First-principles data

Compound  Space group  Case  Theory  Remark  me* [m0]
EuBaH2Cl2  Imma  -  r2SCAN meta-GGA  -  0.59
HfCu2Se3  P2_1/m  -  DFT (PBEsol)  doubtful: the gap is so narrow that the bands may be inverted  0.72
ScAsO3  R3m  -  r2SCAN meta-GGA  -  1.13
SnZnMgO4  Imma  -  AM05  -  0.28
ordered Cd0.2Zn0.8Se0.8Te0.2  R3m  -  HISS+SOC  -  0.13
ordered Ba0.5Sr0.5TaNO2  Cm  -  SCAN  -  0.47
HgAgLiSiSe4  Pc  -  WC  -  0.14
ordered In0.6Al0.4As0.6Sb0.4  Imm2  -  r2SCAN meta-GGA  -  0.05
Al6AsSb5  C2  -  TPSS  doubtful  0.26
GaSF  R3m  2D form, 1-layer slab  rVV10  -  0.21
Ga2TeSe4  C2/m  -  DFT-LDA  doubtful  0.35
CdHg3O4  Pm  -  r2SCAN+D3(BJ)  -  1.34
Ga4Se3STe2  Cm  -  HSE06 hybrid DFT  -  0.38
In6Al3GaP4As6  Pm  -  MGGAC  -  0.15
K3Ag3As2  R-3m  -  TM  -  0.23
ordered W0.5Mo0.5SeTe  Cm  -  r2SCAN-L  -  0.61